Calculated properties

one Cl atom on free-standing pristine hexagonal bilayer SiO2; rev-vdW-DF2 on r2SCAN+rVV10 geometries (remark: r2SCAN+rVV10 missed the one such barrier measured; partly strain, at r2SCAN+rVV10's lattice constant); energy of the penetration transition state with respect to the isolated atom 0.36 eV; energy relative to ½ Cl2 (at the transition state for passing through) 1.77 eV
one K atom on free-standing monolayer h-BN with a six-atom hole (one ring); RPBE on r2SCAN+rVV10 geometries (remark: the same calculation in r2SCAN+rVV10 missed its lab check; the saddle is unconfirmed); transition-state energy relative to the isolated atom, for passage through the sheet -2.64 eV; ΔETS for passing through the sheet (ref. adatom on pristine sheet) -2.72 eV
one Zn atom on free-standing monolayer GaS with one S vacancy in the upper face; rev-vdW-DF2 on r2SCAN+rVV10 geometries (remark: the same calculation in r2SCAN+rVV10 missed its lab check; may not be converged); transition-state energy relative to the isolated atom, for passage through the sheet 1.22 eV; ΔETS for passing through the sheet (ref. adatom on pristine sheet) 1.33 eV
one hafnium atom on an unsupported, defect-free monolayer of 1T-PtSe2; HSE06+rVV10 on r2SCAN+rVV10 geometries (remark: the same calculation in r2SCAN+rVV10 missed its lab check; may not be converged); transition-state energy relative to the isolated atom, for passage through the sheet -6.22 eV
single Ir atom on free-standing monolayer 1H-WSe2 with one Se of the top layer substituted by O; rev-vdW-DF2 on r2SCAN+rVV10 geometries (remark: the same calculation in r2SCAN+rVV10 missed its lab check; the saddle is unconfirmed); transition-state energy relative to the isolated atom, for passage through the sheet -1.19 eV; ΔETS for passing through the sheet (ref. adatom on pristine sheet) 1.63 eV
lone molybdenum atom on a free-standing one-layer 1T-TiS2 membrane with two S vacancies, one in each face and as near each other as possible; HSE06+rVV10 on r2SCAN+rVV10 geometries (remark: the same calculation in r2SCAN+rVV10 missed its lab check; the empty opening is metastable); transition-state energy relative to the isolated atom, for passage through the sheet -2.79 eV; ΔETS for passing through the sheet (ref. adatom on pristine sheet) 1.08 eV
one W atom on free-standing monolayer 1H-MoS2 with O in place of both S atoms of one column; rev-vdW-DF2 on r2SCAN+rVV10 geometries (remark: the same calculation in r2SCAN+rVV10 missed its lab check); transition-state energy relative to the isolated atom, for passage through the sheet -1.59 eV; ΔETS for passing through the sheet (ref. adatom on pristine sheet) 0.55 eV
one Rh atom on free-standing pristine monolayer 1T-ZrS2; RPBE on r2SCAN+rVV10 geometries (remark: the same calculation in r2SCAN+rVV10 missed its lab check; may not be converged); transition-state energy relative to the isolated atom, for passage through the sheet -1.87 eV
lone Pt atom on free-standing graphene with a divacancy edge-decorated by one H per rim atom (4 rim atoms); HSE06+rVV10 on r2SCAN+rVV10 geometries (remark: the same calculation in r2SCAN+rVV10 missed its lab check; the highest hop lies on one face, not in the crossing); transition-state energy relative to the isolated atom, for passage through the sheet -1.25 eV; ΔETS for passing through the sheet (ref. adatom on pristine sheet) 0.35 eV
Bi single atom + V_S(top) in free-standing 1T-SnS2 monolayer; r2SCAN+rVV10 (remark: this method missed its lab check; may not be converged); transition-state energy relative to the isolated atom, for passage through the sheet 0.20 eV; energy relative to bulk Bi at the transition state for passing through 2.74 eV; ΔETS for passing through the sheet (ref. adatom on pristine sheet) 0.93 eV
Zr single atom on pristine GaS monolayer, free-standing; r2SCAN+rVV10 (remark: this method missed its lab check; the atom pulls one of the sheet's from its place); transition-state energy relative to the isolated atom, for passage through the sheet -2.05 eV; energy relative to bulk Zr at the transition state for passing through 3.91 eV
lone chromium atom on a free-standing one-layer 1T-PtSe2 membrane with two Se vacancies, one in each face and as near each other as possible; RPBE on r2SCAN+rVV10 geometries (remark: the same calculation in r2SCAN+rVV10 missed its lab check; may not be converged); transition-state energy relative to the isolated atom, for passage through the sheet -2.52 eV; ΔETS for passing through the sheet (ref. adatom on pristine sheet) -1.40 eV
one Bi atom on free-standing monolayer 1H-TaS2 with O in place of one S of the upper face; rev-vdW-DF2 (remark: the same calculation in r2SCAN+rVV10 missed its lab check); transition-state energy relative to the isolated atom, for passage through the sheet 2.62 eV; energy relative to bulk Bi at the transition state for passing through 5.40 eV; ΔETS for passing through the sheet (ref. adatom on pristine sheet) 4.99 eV
one Al adatom on free-standing monolayer 1T-PtSe2 with one Pt vacancy; r2SCAN+rVV10 (remark: this method missed its lab check); transition-state energy relative to the isolated atom, for passage through the sheet -2.40 eV; energy relative to bulk Al at the transition state for passing through 1.33 eV; ΔETS for passing through the sheet (ref. adatom on pristine sheet) -0.47 eV
lone Mo atom on a substrate-free pristine 1H-MoS2 single layer; HSE06+rVV10 on r2SCAN+rVV10 geometries (remark: the same calculation in r2SCAN+rVV10 missed its lab check; the saddle is unconfirmed); transition-state energy relative to the isolated atom, for passage through the sheet 0.48 eV
one Y adatom on free-standing monolayer 1T-PtSe2 with one Pt vacancy; HSE06+rVV10 on r2SCAN+rVV10 geometries (remark: the same calculation in r2SCAN+rVV10 missed its lab check; may not be converged; the atom pulls one of the sheet's from its place); transition-state energy relative to the isolated atom, for passage through the sheet -5.49 eV; ΔETS for passing through the sheet (ref. adatom on pristine sheet) -0.74 eV
one Sc atom on free-standing monolayer 1H-MoSe2 with a vacancy of one Mo and all its six Se neighbours; HSE06+rVV10 on r2SCAN+rVV10 geometries (remark: the same calculation in r2SCAN+rVV10 missed its lab check; may not be converged; includes a lasting relaxation of the sheet; the empty opening is metastable); transition-state energy relative to the isolated atom, for passage through the sheet -6.39 eV; ΔETS for passing through the sheet (ref. adatom on pristine sheet) -4.78 eV
one W atom on free-standing monolayer 1H-WS2 with a vacancy of one W and three of its S neighbours (cut from the upper face); rev-vdW-DF2 on r2SCAN+rVV10 geometries (remark: the same calculation in r2SCAN+rVV10 missed its lab check; the top is a crossing of two electronic states); transition-state energy relative to the isolated atom, for passage through the sheet -8.89 eV; ΔETS for passing through the sheet (ref. adatom on pristine sheet) -7.27 eV
one Li atom on free-standing monolayer 1T-PtSe2 with two Se vacancies, one in each face and as close as they can be; HSE06+rVV10 on r2SCAN+rVV10 geometries (remark: the same calculation in r2SCAN+rVV10 missed its lab check; may not be converged); transition-state energy relative to the isolated atom, for passage through the sheet -2.17 eV; ΔETS for passing through the sheet (ref. adatom on pristine sheet) -0.17 eV
lone vanadium atom on a free-standing one-layer 1T-PtSe2 membrane with two Se vacancies, one in each face and as near each other as possible; RPBE on r2SCAN+rVV10 geometries (remark: the same calculation in r2SCAN+rVV10 missed its lab check; may not be converged); transition-state energy relative to the isolated atom, for passage through the sheet -4.04 eV; ΔETS for passing through the sheet (ref. adatom on pristine sheet) -1.57 eV
one Nb atom on free-standing graphene with a divacancy whose 4 rim atoms are replaced by O; rev-vdW-DF2 on r2SCAN+rVV10 geometries (remark: the same calculation in r2SCAN+rVV10 missed its lab check); transition-state energy relative to the isolated atom, for passage through the sheet -3.35 eV; ΔETS for passing through the sheet (ref. adatom on pristine sheet) -1.88 eV
free-standing h-BN monolayer with one N vacancy and one O atom on its surface, the relaxed defect's two sides differ, and one is called the upper; rev-vdW-DF2 on r2SCAN+rVV10 geometries (remark: r2SCAN+rVV10 missed the one such barrier measured; partly strain, at r2SCAN+rVV10's lattice constant); energy of the penetration transition state with respect to the isolated atom -9.17 eV; energy relative to ½ O2 (at the transition state for passing through) -6.11 eV; energy relative to an adatom on the pristine sheet (at the transition state for passing through) -7.23 eV
one W atom on free-standing pristine monolayer WSe2 in the 1H phase, under 4% biaxial tension; HSE06+rVV10 on r2SCAN+rVV10 geometries (remark: the same calculation in r2SCAN+rVV10 missed its lab check; the top is a crossing of two electronic states); transition-state energy relative to the isolated atom, for passage through the sheet -1.36 eV
one V atom on free-standing monolayer 1H-MoS2 with O in place of both S atoms of one column; RPBE on r2SCAN+rVV10 geometries (remark: the same calculation in r2SCAN+rVV10 missed its lab check); transition-state energy relative to the isolated atom, for passage through the sheet 0.54 eV; ΔETS for passing through the sheet (ref. adatom on pristine sheet) 2.56 eV
one Ta atom on free-standing pristine monolayer GaSe; rev-vdW-DF2 on r2SCAN+rVV10 geometries (remark: the same calculation in r2SCAN+rVV10 missed its lab check; the highest hop lies on one face, not in the crossing); transition-state energy relative to the isolated atom, for passage through the sheet -1.30 eV
Mo adatom on freestanding h-BN monolayer with a one-ring, six-atom pore, 6 rim atoms each bonded to one H; rev-vdW-DF2 on r2SCAN+rVV10 geometries (remark: the same calculation in r2SCAN+rVV10 missed its lab check; the top is a crossing of two electronic states); transition-state energy relative to the isolated atom, for passage through the sheet -0.07 eV; ΔETS for passing through the sheet (ref. adatom on pristine sheet) 0.19 eV
one Sn atom on free-standing graphene with a six-atom hole (one ring) whose 6 rim atoms each carry one F; r2SCAN+rVV10 (remark: this method missed its lab check; the highest hop lies on one face, not in the crossing); transition-state energy relative to the isolated atom, for passage through the sheet 0.07 eV; energy relative to bulk Sn at the transition state for passing through 3.46 eV; ΔETS for passing through the sheet (ref. adatom on pristine sheet) 0.54 eV
one Cu atom on free-standing graphene with a six-atom hole (one ring) whose 6 rim atoms each carry one H; rev-vdW-DF2 on r2SCAN+rVV10 geometries (remark: the same calculation in r2SCAN+rVV10 missed its lab check; the top is a crossing of two electronic states); transition-state energy relative to the isolated atom, for passage through the sheet 0.32 eV; ΔETS for passing through the sheet (ref. adatom on pristine sheet) 0.71 eV
Mn single atom + V_Se(top) in free-standing 1T-PtSe2 monolayer; r2SCAN+rVV10 (remark: this method missed its lab check; the top is a crossing of two electronic states); transition-state energy relative to the isolated atom, for passage through the sheet -2.39 eV; energy relative to bulk Mn at the transition state for passing through 1.07 eV; ΔETS for passing through the sheet (ref. adatom on pristine sheet) -0.32 eV
one ruthenium atom on a suspended hexagonal BN single layer containing a double vacancy; rev-vdW-DF2 on r2SCAN+rVV10 geometries (remark: the same calculation in r2SCAN+rVV10 missed its lab check; the saddle is unconfirmed); transition-state energy relative to the isolated atom, for passage through the sheet -7.48 eV; ΔETS for passing through the sheet (ref. adatom on pristine sheet) -6.33 eV
single Y atom on suspended single-layer GaS with one V_S in the top face; r2SCAN+rVV10 (remark: this method missed its lab check; may not be converged; the highest hop lies on one face, not in the crossing); transition-state energy relative to the isolated atom, for passage through the sheet -2.84 eV; energy relative to bulk Y at the transition state for passing through 1.49 eV; ΔETS for passing through the sheet (ref. adatom on pristine sheet) -1.14 eV
one scandium atom on an unsupported, defect-free monolayer of 1T-PtSe2; RPBE on r2SCAN+rVV10 geometries (remark: the same calculation in r2SCAN+rVV10 missed its lab check; may not be converged); transition-state energy relative to the isolated atom, for passage through the sheet -3.30 eV